Calculated properties

| formula | symmetry | theory | volume [Å^3/atom] |
|---|---|---|---|
| HfAgZn | P$\bar{6}$2m | GGA-PBEsol | 17.0 |
| ordered ZrSi$_{0.5}$Ge$_{0.5}$O$_{4}$ | I$\bar{4}$m2 | HSE06 hybrid DFT | 11.3 |